Calculated properties

When a cubic gold(110) contact to tetragonal barium trisulfide (100), fit 3 is calculated with r2SCAN+rVV10 with HSE06 band edges (remark: this method failed a lab check: a barrier's change between two metals on one substrate), the Schottky barrier height for electrons is 1.05 eV and the Schottky barrier height for holes is 1.40 eV. We ran r2SCAN+rVV10 with HSE06 band edges on a tetragonal tungsten monoboride (001) contact to rhombohedral IGZO(112̄0) (remark: this method failed a lab check: a barrier's change between two metals on one substrate) and found that its Schottky barrier height for electrons is 0.423 eV and its Schottky barrier height for holes is 2.56 eV. When gold(100)/molybdenum ditelluride monolayer is calculated with r2SCAN+rVV10 with HSE06 band edges (remark: this method failed a lab check: a barrier's change between two contacts, against spectra), the Schottky barrier height for electrons is 0.676 eV and the Schottky barrier height for holes is 0.700 eV. When Ag(111) on TiO2-ended BaTiO3(001) (cubic perovskite structure) is calculated with r2SCAN+rVV10 with HSE06 band edges, the Schottky barrier height for electrons is 0.101 eV. We ran r2SCAN+rVV10 with HSE06 band edges on a cubic aluminum(111) contact to rhombohedral KLaO₂(0001) (remark: this method failed a lab check: a barrier's change between two metals on one substrate) and found that its Schottky barrier height for electrons is 4.42 eV and its Schottky barrier height for holes is 0.711 eV. When a cubic lead(100) contact to hexagonal yttrium indium oxide (101̄0), fit 2 is calculated with r2SCAN+rVV10 with HSE06 band edges (remark: this method failed a lab check: a barrier's change between two metals on one substrate), the Schottky barrier height for electrons is 0.289 eV and the Schottky barrier height for holes is 3.29 eV. We ran r2SCAN+rVV10 with HSE06 band edges on a hexagonal magnesium(101̄1) contact to cubic praseodymium(III) oxide (110) (remark: this method failed a lab check: a barrier's change between two metals on one substrate; 4f levels left out) and found that its Schottky barrier height for electrons is 1.09 eV and its Schottky barrier height for holes is 3.96 eV. We ran r2SCAN+rVV10 with HSE06 band edges on a cubic vanadium(110) contact to tetragonal AgLaOS(102) (remark: this method failed a lab check: a barrier's change between two metals on one substrate) and found that its Schottky barrier height for electrons is 0.554 eV and its Schottky barrier height for holes is 1.84 eV. When a cubic LaRh₂(110) contact to orthorhombic AlGaN₂(100) [wurtzite (11-20)] is calculated with r2SCAN+rVV10 with HSE06 band edges (remark: this method failed a lab check: a barrier's change between two metals on one substrate), the Schottky barrier height for electrons is 2.11 eV and the Schottky barrier height for holes is 2.28 eV. When a hexagonal tungsten carbide (101̄0) contact to tetragonal CZTSe(100) is calculated with r2SCAN+rVV10 with HSE06 band edges (remark: this method failed a lab check: a barrier's change between two metals on one substrate), the Schottky barrier height for electrons is 0.150 eV and the Schottky barrier height for holes is 0.613 eV. When ruthenium(101̄1)/MoSi₂N₄ monolayer is calculated with r2SCAN+rVV10 with HSE06 band edges (remark: this method failed a lab check: a barrier's change between two contacts, against spectra), the Schottky barrier height for electrons is 0.0800 eV and the Schottky barrier height for holes is 2.30 eV. When Nb₂CS₂/α-In₂Se₃ monolayer (octahedral indium down) is calculated with r2SCAN+rVV10 with HSE06 band edges (remark: this method failed a lab check: a barrier's change between two contacts, against spectra), the Schottky barrier height for electrons is 0.400 eV and the Schottky barrier height for holes is 1.14 eV. We ran r2SCAN+rVV10 with HSE06 band edges on a cubic yttrium phosphide (100) contact to tetragonal HgCdTe₂(001) [zincblende (100)] (remark: this method failed a lab check: a barrier's change between two metals on one substrate) and found that its Schottky barrier height for electrons is 0.127 eV and its Schottky barrier height for holes is 0.305 eV. We ran r2SCAN with HSE06 band edges on the interface between vanadium disilicide and boron arsenide (001) (remark: this method failed a lab check: a barrier's change between two contacts on one III–V crystal; this method failed a lab check: a barrier's change between two nitrides or other such compounds on Si or Ge) and found that its Schottky barrier height for electrons is 1.28 eV and its Schottky barrier height for holes is 0.485 eV. We ran r2SCAN+rVV10 with HSE06 band edges on a cubic lithium(111) contact to orthorhombic RuGa₂(001), fit 2 (remark: this method failed a lab check: a barrier's change between two metals on one substrate) and found that its Schottky barrier height for electrons is 0.873 eV and its Schottky barrier height for holes is -0.284 eV. When V(110) on TiO2(110) (brookite structure) is calculated with r2SCAN+rVV10 with HSE06 band edges, the Schottky barrier height for electrons is 0.256 eV. When P63/mmc Re(0001) on R-3m B6P(10-11) is calculated with r2SCAN+rVV10 with HSE06 band edges (remark: this method failed a lab check: a barrier's change between two metals on one substrate), the Schottky barrier height for electrons is 1.46 eV and the Schottky barrier height for holes is 1.75 eV. When a cubic ruthenium aluminide (110) contact to rhombohedral NaInS₂(101̄4), fit 2 is calculated with r2SCAN+rVV10 with HSE06 band edges (remark: this method failed a lab check: a barrier's change between two metals on one substrate), the Schottky barrier height for electrons is 0.0210 eV and the Schottky barrier height for holes is 2.78 eV. When Fm-3m Ag(110) on R-3m NaHF2(01-12) is calculated with r2SCAN+rVV10 with HSE06 band edges (remark: this method failed a lab check: a barrier's change between two metals on one substrate), the Schottky barrier height for electrons is 3.29 eV and the Schottky barrier height for holes is 6.12 eV. We ran r2SCAN+rVV10 with HSE06 band edges on Pm-3m TmAu(111) on P63/mmc BaAgSb(0001) (remark: this method failed a lab check: a barrier's change between two metals on one substrate; 4f levels left out) and found that its Schottky barrier height for electrons is 0.454 eV and its Schottky barrier height for holes is -0.0995 eV. When a hexagonal hafnium(0001) contact to monoclinic barium bismuthate (201̄) is calculated with r2SCAN+rVV10 with HSE06 band edges (remark: this method failed a lab check: a barrier's change between two metals on one substrate), the Schottky barrier height for electrons is -0.721 eV and the Schottky barrier height for holes is 1.31 eV. We ran r2SCAN+rVV10 with HSE06 band edges on potassium(110) on a fluorite-structured ceria(111) substrate and found that its Schottky barrier height for electrons is 0.785 eV. When silver(001) on a rock salt-structured strontium oxide (001) substrate is calculated with r2SCAN+rVV10 with HSE06 band edges, the Schottky barrier height for electrons is 2.35 eV. When TiAl(101) on AlF3(11−20) (rhombohedral trifluoride structure) is calculated with r2SCAN+rVV10 with HSE06 band edges, the Schottky barrier height for electrons is 2.75 eV.